## Ge (space group Fd-3m), ordered alloy with Sb on 1 of 16 Ge sites, neutral Ge15Sb cell of symmetry R3m, in tension along [111], other stresses relaxed
PBEsol results
remark: not checked against measurements; earlier instabilities weren't tested
theoretical tensile strength, taken at the first true-stress peak: 11.6 GPa
critical engineering strain εc at peak tensile stress: 18.6 %
solute-induced relative change in the host's ideal strength in tension: -14.4 %

## K occupying Au lattice sites at the Σ7 (321)[-111] symmetric tilt grain boundary in fcc Au, 44-site bicrystal (narrowest width 5.1 Å, GBs 12 Å apart) with one K per 0.32 nm² of GB, stretched normal to the GB plane at 0 K with the lateral cell vectors frozen
RPBE results
remark: not checked against measurements; a rearranged structure's, as it gave way in part first, so it may depend much on the loading steps; usually a few % past an instability
ideal tensile strength σ_max (peak normal stress): 4.6 GPa

## SiC (space group #216), relaxed [100] tensile loading at a fixed hydrostatic pressure of −2 GPa, stress and strain measured from equilibrium at that pressure
RPBE results
remark: not checked against measurements
theoretical tensile strength, taken at the first true-stress peak: 82.7 GPa
critical engineering strain εc at peak tensile stress: 32.5 %

## a perfect crystal of fcc Cu, pulled normal to (335) at 0 K with the lateral lattice held and no shear, in its smallest cell, which allows no slip
RPBE results
remark: not checked against measurements
ideal tensile strength σ_max (peak normal stress): 17.8 GPa